DFT results

crystal & system & theory & remark & result \\
\hline
bare Ru(0001) slab & reaction [C5H14NSi]* + HfCp(NMe2)3 → NMe2* + [C5H14NSi]Hf(C5H5)(NMe2)2* (HfCp(NMe2)3 = (cyclopentadienyl)tris(dimethylamido)hafnium) at a full inhibitor layer of (dimethylamino)trimethylsilane (bound by SiMe3(NMe2) → SiC5H14N* + ½ H2; 1.9 per nm²), 10 Pa gas pressure, 1.57 nm² cell & transition-state theory on rev-vdW-DF2//r²SCAN+rVV10 & not checked against measurements; from a constrained structure, not a true saddle; with estimated vibrations & log10 of the rate constant of the reaction from the adsorbed state in s⁻¹ (250 °C) -16.7 \\
amorphous Al$_2$O$_3$ with 7.2 OH/nm² & reaction OH* + EtSH → SEt* + H2O (EtSH = ethanethiol), 10 Pa gas pressure, 1.11 nm² cell & transition-state theory on rev-vdW-DF2//r²SCAN+rVV10 & this method missed its lab check on sticking probabilities; an unconfirmed saddle; one patch of a glass that a learned potential made; other bonds change too; the slab has a lower form; with estimated vibrations & log10 of the rate constant of the reaction from the adsorbed state in s⁻¹ (250 °C) 5.6 \\
methylated amorphous SiO$_2$ as a model for SiOCH, with 2.8 Si–CH$_3$ nm⁻² and 1.4 OH nm⁻² & reaction [C2H2O2]H* + RuO4 → [C2H2O2]ORuO2(OH)* at a full inhibitor layer of acetic acid (bound by AcOH + OH* → C2H3O2* + H2O; 0.7 per nm²), 10 Pa gas pressure, 1.45 nm² cell & transition-state theory on optB88-vdW//r²SCAN+rVV10 & not checked against measurements; one patch of a glass that a learned potential made; the slab may have a lower form; with estimated vibrations & log10 of the rate constant of the reaction from the adsorbed state in s⁻¹ (250 °C) -1.7 \\
amorphous HfO$_2$ with 6.7 OH/nm² & reaction SiMe2(nBu)(NMe2) → SiMe2(nBu)* + NMe2* (SiMe2(nBu)(NMe2) = butyl(dimethylamino)dimethylsilane), 10 Pa gas pressure, 1.19 nm² cell & transition-state theory on HSE06-D3(BJ)//r²SCAN+rVV10 & r2SCAN+rVV10 missed its lab check on sticking probabilities; a lower path may exist; crowded by its periodic images; one patch of a glass that a learned potential made; with estimated vibrations & log10 of the rate constant of the reaction from the adsorbed state in s⁻¹ (250 °C) -5.4 \\
non-crystalline Si$_3$N$_4$ with 4.3 surface NH$_2$ and 4.3 surface NH per square nanometer & reaction N-[C2H6ClSi]* + HfCl4 → N-HfCl3* + [C2H6ClSi]Cl at a full inhibitor layer of dichlorodimethylsilane (bound by SiMe2Cl2 + H* → SiC2H6Cl* + HCl; 2.6 per nm²), 10 Pa gas pressure, 1.16 nm² cell & transition-state theory on HSE06-D3(BJ)//r²SCAN+rVV10 & not checked against measurements; a higher saddle may lie on the way; its edge-sharing tetrahedra may be unusually reactive; one patch of a glass that a learned potential made; the slab has a lower form; with estimated vibrations & log10 of the rate constant of the reaction from the adsorbed state in s⁻¹ (250 °C) -16.6 \\
bare W(110) slab & reaction HfCp(NMe2)3 → Hf(C5H5)(NMe2)2* + NMe2* (HfCp(NMe2)3 = (cyclopentadienyl)tris(dimethylamido)hafnium) at a full inhibitor layer of methanethiol (bound by MeSH → CH3S* + ½ H2; 8.1 per nm²), 10 Pa gas pressure, 1.48 nm² cell & transition-state theory on optB88-vdW//r²SCAN+rVV10 & not checked against measurements; a surface atom is drawn up, over an unknown barrier; from a constrained structure, not a true saddle; with estimated vibrations & log10 of the rate constant of the reaction from the adsorbed state in s⁻¹ (250 °C) -47.0 \\
bare TiN(100) surface & reaction [CH3S]* + MoCl5 → Cl* + [CH3S]MoCl4 at a full inhibitor layer of methanethiol (bound by MeSH → CH3S* + ½ H2; 6.2 per nm²), 10 Pa gas pressure, 1.78 nm² cell & transition-state theory on rev-vdW-DF2//r²SCAN+rVV10 & not checked against measurements; from a constrained structure, not a true saddle; its electronic state is in doubt; the adsorbed precursor is ionized, so this holds only at about one per cell; with estimated vibrations & log10 of the rate constant of the reaction from the adsorbed state in s⁻¹ (400 °C) 3.3 \\
bare Mo(110) & reaction [C5H4N]* + Hf(NMe2)4 → NMe2* + [C5H4N]Hf(NMe2)3* (Hf(NMe2)4 = tetrakis(dimethylamido)hafnium) at a full inhibitor layer of pyridine (bound by pyridine → C5H4N* + ½ H2; 4.6 per nm²), 1.54 nm² cell, gas at 10 Pa & transition-state theory on optB88-vdW//r²SCAN+rVV10 & not checked against measurements; a structure isn't fully relaxed; from a constrained structure, not a true saddle; with estimated vibrations & log10 of the rate constant of the reaction from the adsorbed state in s⁻¹ (250 °C) -28.5 \\